Simulation summary

At the Boltzmann equation in r2SCAN+rVV10 level, In$_2$Te$_4$V (P$\bar{3}$m1, trigonal) shows a share of the lattice thermal conductivity that is tunnelling between modes at 300 K by the Boltzmann equation in r2SCAN of 1.00 % and a mean width of the phonons, as a share of their frequency, at 300 K by the Boltzmann equation in r2SCAN of 1.10 %.
According to Boltzmann equation in r2SCAN, Cs$_3$IS$_4$SiSr (C2/c, monoclinic) has a share of the lattice thermal conductivity that is tunnelling between modes at 300 K by the Boltzmann equation in r2SCAN of 70.51 %, a ratio of the best direction's lattice thermal conductivity to the worst's at 300 K by the Boltzmann equation in r2SCAN of 1.48, a lattice thermal conductivity in its worst direction at 300 K by the Boltzmann equation in r2SCAN of 0.16 W/(m K), a mean width of the phonons, as a share of their frequency, at 300 K by the Boltzmann equation in r2SCAN of 7.90 % and a mean lattice thermal conductivity in r2SCAN at 300 K of 0.20 W/(m K).
At the Boltzmann equation in r2SCAN level, MnPt3O8 (P2/m) shows a share of the lattice thermal conductivity that is tunnelling between modes at 300 K by the Boltzmann equation in r2SCAN of 0.75 % and a mean width of the phonons, as a share of their frequency, at 300 K by the Boltzmann equation in r2SCAN of 0.52 %.
According to Boltzmann equation in r2SCAN, Mg6Cd2SeS7 (P-4m2) has a share of the lattice thermal conductivity that is tunnelling between modes at 300 K by the Boltzmann equation in r2SCAN of 2.45 %, a ratio of the lattice thermal conductivity in r2SCAN at 300 K in the best direction to that in the worst of 3.1, a lattice thermal conductivity in r2SCAN at 300 K in the worst direction of 3.55 W/(m K), a mean width of the phonons, as a share of their frequency, in r2SCAN at 300 K of 1.1 % and a mean lattice thermal conductivity at 300 K by the Boltzmann equation in r2SCAN of 8.53 W/(m K).
According to Boltzmann equation in r2SCAN+rVV10, ordered CuAlTe$_{1.5}$Se$_{0.5}$ (C2, monoclinic) has a share of the lattice thermal conductivity that is tunnelling between modes at 300 K by the Boltzmann equation in r2SCAN of 0.78 %, a ratio of the best direction's lattice thermal conductivity to the worst's at 300 K by the Boltzmann equation in r2SCAN of 1.09, a lattice thermal conductivity in its worst direction at 300 K by the Boltzmann equation in r2SCAN of 8.02 W/(m K), a mean width of the phonons, as a share of their frequency, at 300 K by the Boltzmann equation in r2SCAN of 1.31 % and a mean lattice thermal conductivity in r2SCAN with dispersion forces at 300 K of 8.4 W/(m K).
At the Boltzmann equation in r2SCAN+rVV10 level, Mo$_2$S$_4$Se$_2$Si (C2/m, monoclinic) shows a share of the lattice thermal conductivity that is tunnelling between modes at 300 K by the Boltzmann equation in r2SCAN of 1.00 %, a ratio of the best direction's lattice thermal conductivity to the worst's at 300 K by the Boltzmann equation in r2SCAN of 36.05, a lattice thermal conductivity in its worst direction at 300 K by the Boltzmann equation in r2SCAN of 1.40 W/(m K), a mean width of the phonons, as a share of their frequency, at 300 K by the Boltzmann equation in r2SCAN of 0.50 % and a mean lattice thermal conductivity in r2SCAN (with dispersion forces for layers and chains) at 300 K of 31.5 W/(m K).
At the Boltzmann equation in r2SCAN level, InO (I4/mmm, tetragonal) shows a share of the lattice thermal conductivity that is tunnelling between modes at 300 K by the Boltzmann equation in r2SCAN of 1.23 %, a ratio of the best direction's lattice thermal conductivity to the worst's at 300 K by the Boltzmann equation in r2SCAN of 1.24, a lattice thermal conductivity in its worst direction at 300 K by the Boltzmann equation in r2SCAN of 20.37 W/(m K), a mean width of the phonons, as a share of their frequency, in r2SCAN at 300 K of 1.9 % and a mean lattice thermal conductivity at 300 K by the Boltzmann equation in r2SCAN of 23.56 W/(m K).
At the Boltzmann equation in r2SCAN+rVV10 level, α-SnSe (Pnma) shows a share of the lattice thermal conductivity that is tunnelling between modes at 300 K by the Boltzmann equation in r2SCAN of 4.09 %, a lattice thermal conductivity in its worst direction at 300 K by the Boltzmann equation in r2SCAN of 0.94 W/(m K), a mean width of the phonons, as a share of their frequency, at 300 K by the Boltzmann equation in r2SCAN of 1.82 % and a mean lattice thermal conductivity at 300 K by the Boltzmann equation in r2SCAN of 1.75 W/(m K). Measurements on SnSe (Pnma) find a thermal conductivity of 0.02 W/(cm K) (orthorhombic distorted rock salt, 300 K).